With DFT (PBE), we obtain for a (11-20) slab of GaAlNP (P3m1) (film 7.0 angstroms in thickness) an ionization energy of 5.4 eV.
Calculations on a (11-20) slab of Al2NP (P3m1) (film 3.5 angstroms in thickness) with PW91 yield an ionization energy of 5.7 eV.
Calculations on the (110) surface of B2 ScCd (Pm-3m) (9.9 Å film) with WC yield a density of states N(E) averaged over approximately EF ± 0.2 eV of 1.426 states/eV per atom.
Calculations on a (1 1 0) slab of beta-thorium tetrachloride (film 9.0 angstroms in thickness) with DFT (PBEsol) yield a surface energy of 0.3 J/m².
With DFT (PBE), we obtain for FePCl (Pmn21) (remark: doubtful) an effective mass of electrons of 1.57 mₑ.
Calculations on a (11-20) slab of AuInTe2 (P3m1) (film 4.5 angstroms in thickness) with DFT (PBEsol) yield an EA of 3.9 eV.
Calculations on the (010) surface of VWSi4 (Cmmm) (7.8 Å film) with DFT (PBEsol) yield a surface energy of 2.6 J/m².
With SCAN, we obtain for RuAl (ruthenium aluminide) (R-3m) a density of states N(E) averaged over approximately EF ± 0.4 eV of 0.715 states/eV per atom.
With PET-OMAD-S (machine-learned potential), we obtain for Sr3MgSe4 (Pm-3m) an E_form of -1.8 eV atom⁻¹.
Calculations on a neutral P-on-In antisite (next to 1 P and 3 Sb) in In2PSb (P3m1) (36-atom cell) with vdW-DF-cx yield a theoretical gap between the highest occupied and lowest unoccupied levels of 0.000 eV.
Calculations on a (110)-cut slab of LaAlGe (lanthanum aluminum germanide) (approximately 8 Å thick, with In on the outermost Al sites) with DFT-LDA yield a density of states N(E) averaged over approximately EF ± 0.2 eV of 0.494 states/eV per atom.
Calculations on a neutral Li interstitial in ScInSi2O7 (C2) (33-atom cell) with DFT (PBE) yield a cell spin magnetic moment of 0.926 μ_B.
With revPBE+D3(BJ), we obtain for Na4Au2SbAs (Amm2) an E_form of -0.4 eV atom⁻¹.
With HSE06 hybrid DFT, we obtain for AgSrN (P42/mmc) a theoretical largest eigenvalue gap in the neighborhood of the Fermi level of 1.004 eV and a theoretical gap between the highest occupied and lowest unoccupied levels of 1.004 eV.
With DFT (PBEsol), we obtain for the (0001) surface of Ni2In3 (P-3m1) (15.8 Å film) a mean distance to the closest neighbouring atom of 2.620 Å, a slab thickness d between the centres of the outermost atoms of 14.26 Å and a smallest interatomic separation of 2.604 Å.
Calculations on the (010) surface of Pb2SnS3 (P21/m) (6.3 Å film) with DFT (PBE) yield an ionization energy of 4.4 eV.
Calculations on the (001) surface of CoNiAl2 (P21) (4.6 Å film) with r2SCAN meta-GGA yield a surface energy of 2.1 J/m².
Calculations on a (1 1 0) slab of MgZnTe2 (Pmc21) (film 3.9 angstroms in thickness) with HSE06@PBE yield a theoretical smallest direct gap of 3.219 eV.
With PBE+D3(BJ), we obtain for CaCdCl4 (C2/m) an effective mass of electrons of 0.49 mₑ.
Calculations on a (11-20) slab of hcp rhodium (film 6.8 angstroms in thickness) with MEAM (force field) yield a surface energy of 2.9 J/m².
Calculations on a 2D sheet of CdCl2 (cadmium chloride) (R-3m) (number of layers: 2) with rev-vdW-DF2 yield an ionization energy of 8.1 eV.
Calculations on neutral O at an interstitial site (O(i)) in diamond cubic silicon (32-site supercell) with DFT (PBEsol) yield a maximum host-atom displacement Δr_max of 0.408 Å.
Calculations on neutral Li at an interstitial site (Li(i)) in NbWS2Se2 (P-6m2) (24-site supercell) with DFT (PBE) yield a density of states N(E) averaged over approximately EF ± 0.4 eV of 0.331 states/eV per atom.
With DFT-LDA, we obtain for a 2D sheet of HfZrSe4 (C2/m) (number of layers: 2) an ionization energy of 5.7 eV.